DFT results

Within DFT (LDA), Hf13Re2Te10 (C2/m) (intermediate pair) is found to have an electronic DOS in a window of about ±0.4 eV centered on the Fermi energy of 0.478 states/eV per atom.
Within r2SCAN+rVV10, Zr substituting for Sc (site 2 of 2) in LaYSc6 (P-6m2) (5.56% Zr) is found to have an electronic DOS in a window of about ±0.4 eV centered on the Fermi energy of 1.552 states/eV per atom.
Au2Pd9Pt (P4/mmm) was studied in hybrid DFT (HSE06), where its electronic DOS in a window of about ±0.4 eV centered on the Fermi energy equals 0.980 states/eV per atom.
Within HSE06+D3(BJ), antimony incorporated on the selenium sublattice (site 2 of 3) in S2Se6TaW3 (P-6m2) (dopant: Sb, 4.17%) is found to have an electronic DOS in a window of about ±0.4 eV centered on the Fermi energy of 0.236 states/eV per atom.
Ge substituting for Ru in RuB2 (Pmmn) (1 in 8) was studied in r2SCAN+D3(BJ), where its electronic DOS in a window of about ±0.4 eV centered on the Fermi energy equals 0.261 states/eV per atom.
Within GFN1-xTB (tight binding), phosphorus incorporated on the sulfur sublattice (site 2 of 3) in NbS3Se5W3 (Pm) (1 out of 6) is found to have an electronic DOS in a window of about ±0.4 eV centered on the Fermi energy of 0.565 states/eV per atom.
A neutral V vacancy in TaV2Si6 (C222) (36-atom cell) was studied in DFT (PBEsol), where its electronic DOS in a window of about ±0.4 eV centered on the Fermi energy equals 0.385 states/eV per atom.
Within MGGAC, InNi2Sn (Pmm2) is found to have an electronic DOS in a window of about ±0.4 eV centered on the Fermi energy of 0.472 states/eV per atom.
Within optB88-vdW, RuCu4Al10 (I4/mmm) is found to have an electronic DOS in a window of about ±0.4 eV centered on the Fermi energy of 0.369 states/eV per atom.
A neutral vacancy on the calcium sublattice in CaRh2Y (P4/mmm) (32-atom supercell) was studied in DFT (r2SCAN), where its electronic DOS in a window of about ±0.4 eV centered on the Fermi energy equals 0.459 states/eV per atom.
MoS2Se2Ti (Pm) was studied in DFT (r2SCAN), where its electronic DOS in a window of about ±0.4 eV centered on the Fermi energy equals 0.235 states/eV per atom.
Carbon incorporated on the sulfur sublattice in S4SnY5 (I4/m) (1 out of 12) was studied in optB88-vdW, where its electronic DOS in a window of about ±0.4 eV centered on the Fermi energy equals 0.338 states/eV per atom.